According to ωB97X-D3(BJ), gaseous Cr(OH)2⁻ (sextet, anion of: dihydroxochromium) has a center-to-ligand Cr-O separation of 1.962 angstrom and an O–Cr–O valence angle of 164 degrees.

At the ωB97X-D3(BJ) level, gaseous CrO⁺ (quartet, cation of: chromium monoxide) shows a R_Cr–O of 1.554 angstrom.

According to ωB97X-D3(BJ), gaseous CrOBr3⁺ (singlet, cation of: tribromooxochromium) (remark: a ground state's spin is unsure) has a R_Cr–O of 1.496 angstrom, a center-to-ligand Cr-Br separation of 2.172 angstrom, a Br-Cr-Br bond angle (min.) of 110 degrees, a maximum bond angle θ(Br-Cr-Br) of 111 degrees, a smallest Br–Cr–O valence angle of 108 degrees and a largest bromine–chromium–oxygen bond angle of 109 degrees.

At the ωB97X-D3(BJ) level, gaseous CrO2Br2 (name: dibromodioxochromium) shows a center-to-ligand Cr-O separation of 1.530 angstrom, a center-to-ligand Cr-Br separation of 2.250 angstrom, a Br–Cr–Br valence angle of 111 degrees, a Br–Cr–O angle of 109 degrees and an O–Cr–O valence angle of 109 degrees.

At the ωB97X-D3(BJ) level, gaseous CrO2HEt (name: ethylhydridodioxochromium) shows a center-to-ligand Cr-O separation of 1.549 angstrom, a center-to-ligand Cr-H separation of 1.561 angstrom, a center-to-ligand Cr-C separation of 1.983 angstrom, a C–Cr–H angle of 129 degrees, a C–Cr–O angle of 106 degrees and a H–Cr–O angle of 100 degrees.

At the ωB97X-D3(BJ) level, gaseous CrO2Cl2⁻ (doublet, anion of: dichlorodioxochromium) shows a center-to-ligand Cr-O separation of 1.568 angstrom, a center-to-ligand Cr-Cl separation of 2.226 angstrom, a Cl–Cr–Cl valence angle of 102 degrees, a Cl–Cr–O angle of 109 degrees and an O–Cr–O valence angle of 117 degrees.

At the ωB97X-D3(BJ) level, gaseous Cr(acac)2 (name: bis(acetylacetonato)chromium) shows a center-to-ligand Cr-O separation of 1.983 angstrom, an O-Cr-O bond angle (min.) of 89 degrees and a maximum bond angle θ(O-Cr-O) of 180 degrees.